DFT (PBEsol) run on Pb₃CdTe₄ (space group No. 65) finished: bulk modulus K = 47 GPa
r2SCAN+rVV10 run on FePd2O6 (space group P-31m), sheet, 1 layer finished: vacuum work function = 7.2 eV
r2SCAN meta-GGA run on Sc₂Ga₃AlN₆ (space group No. 65), (010) surface plane, slab thickness = 19.2 Å finished: specific surface energy = 0.9 J/m²
MACE-MPA-0 (machine-learned potential) run on MnAu4Ag (space group P4/mmm) (remark: not the ground state; without LO-TO splitting) finished: top zone-centre optical mode = 158 1/cm
r2SCAN meta-GGA run on Ag₄Cu (space group No. 123) finished: average volume per atom = 16 Å³/atom
HISS run on Ca₂Rh₆B (space group No. 225), neutral v_Rh defect, 36-atom simulation cell finished: D(E) averaged from about 0.4 eV below to about 0.4 eV above E_F = 0.457 states/eV per atom
DFT-LDA run on Ba₂Nb₅O₉ (space group No. 123), Hf_Nb defect (4-fold site), dopant: Hf, 10% finished: D(E) averaged from about 0.4 eV below to about 0.4 eV above E_F = 0.252 states/eV per atom
DFT (PBEsol) run on RbKCaH4 (space group I4mm) finished: effective mass of electrons = 0.79 m_0
HISS run on AgAsO3 (space group R-3), (10-11) surface, 12.4 Å film finished: E_vac − E_VBM = 8.1 eV
HSE06 hybrid DFT run on Ba3SrTa2O9 (space group P-3m1) finished: computed widest DOS gap near the Fermi level E_F = 5.052 eV, computed gap between the highest occupied and lowest unoccupied levels = 5.052 eV
PET-MAD-S 1.6 (machine-learned potential) run on Pd2AuBi (space group Fm-3m), Si substituting for Bi, 1 in 8 finished: energy of substitution = -0.6 eV
HSE06 hybrid DFT run on Sr₂YCu₃O₆ (space group No. 123), (101) surface plane, slab thickness = 7.1 Å (remark: doubtful: it includes the strain energy of another functional's geometry) finished: specific surface energy = 0.8 J/m²
DFT (PBEsol) run on CdCrF₆ (space group No. 148), neutral Cd_Cr defect, relative to the pure elements, supercell of 32 atoms finished: formation enthalpy = 5.2 eV
r2SCAN+D3(BJ) run on VW₃Se₈ (space group No. 25), neutral Va_W defect (site 3 of 3), 24-atom simulation cell finished: mean outward relaxation of the nearest neighbours around the defect = 0.006 Å, displacement d_max of the most displaced host atom = 0.095 Å
r2SCAN+D3(BJ) run on TiBrI2 (space group Amm2), Sn substituting for Ti, 1 in 8 finished: lattice parameter a = 6.526 Å, cell length b = 11.99 Å, c-axis length = 7.110 Å, average bond length at the dopant site (7 nearest neighbors) = 3.093 Å, per-atom volume change ΔV/V_0 = 3.559 %
DFT-LDA run on Cu4Si2Te5Se (space group P1) (remark: doubtful: it includes the strain energy of another functional's geometry) finished: formation energy per atom = 0.1 eV atom⁻¹
r2SCAN+rVV10 run on La₃FeAl₃Si₂ (space group No. 189) finished: formation energy per atom = -0.5 eV atom⁻¹
PET-OMAD-S (machine-learned potential) run on LaAuSi (space group No. 186), neutral Au_Si defect, relative to the pure elements, supercell of 24 atoms finished: formation enthalpy = 0.6 eV
DFT (PBEsol) run on Ge₃Si₂ (space group No. 44), neutral Siᵢ defect, 30-atom simulation cell, Ge-rich chemical potentials (remark: doubtful) finished: formation enthalpy = 3.3 eV
DFT-LDA run on KPb2C2O6F (space group P63/mmc) finished: effective mass of electrons = 0.52 m_0
HSE12s run on SrMg₂P₂O₈ (space group No. 147) finished: computed energy band gap = 7.0 eV
DFT (PBEsol) run on RbAg₃Te₂ (space group No. 164), neutral v_Ag defect, 36-atom simulation cell finished: total magnetic moment per cell = 1 μ_B, maximum local spin moment = 0.244 μ_B
HSE06 hybrid DFT run on Au4SiGeO6 (space group P1) finished: photon energy at which the absorption coefficient reaches 10 μm⁻¹ = 3.803 eV, power reflection coefficient at 589 nm = 15.89 %, refractive index at 589 nm = 2.326, extinction coefficient at 589 nm = 0.004, refractive index at 193 nm = 1.987, extinction coefficient at 193 nm = 1.090
SG4 run on W₃Cu₂Al₄ (space group No. 12) finished: average volume per atom = 14 Å³/atom
HSE06 hybrid DFT run on MnFeSi (space group P-62m) finished: computed energy band gap = 0.0 eV
r2SCAN meta-GGA run on Sc5Sb4Te (space group I4/m), (001) surface, 5.8 Å film finished: vacuum work function = 3.9 eV
HSE12s run on Ti3Ni4 (space group R-3), Hf substituting for Ni (14-fold site), 1 in 16 finished: D(E) averaged from about 0.4 eV below to about 0.4 eV above E_F = 0.623 states/eV per atom
DFT (PBEsol) run on T′-La₂CuO₄ (space group No. 139), Ti_La defect, 1-in-10 replacement finished: D(E) averaged from about 0.4 eV below to about 0.4 eV above E_F = 0.095 states/eV per atom
DFT (PBEsol) run on In₆P₄SbAs (space group No. 21) finished: average volume per atom = 27 Å³/atom
DFT-LDA run on Au₄Cu₂Zn₃ (space group No. 12), (010) surface plane, slab thickness = 5.7 Å (remark: doubtful) finished: D(E) averaged from about 0.2 eV below to about 0.2 eV above E_F = 0.363 states/eV per atom
HSE06 hybrid DFT run on In₄Ga₃P₂As₅ (space group No. 8), Ge_P defect (site 2 of 2), 1-in-6 replacement finished: computed widest DOS gap near the Fermi level E_F = 0.484 eV, computed gap between the highest occupied and lowest unoccupied levels = 0.000 eV
r2SCAN meta-GGA run on AuTlSb (space group Pna21), Ag substituting for Tl (site 2 of 2), 1 in 8 finished: lattice parameter a = 6.642 Å, cell length b = 14.58 Å, c-axis length = 6.532 Å, average bond length at the dopant site (4 nearest neighbors) = 2.886 Å, per-atom volume change ΔV/V_0 = -1.660 %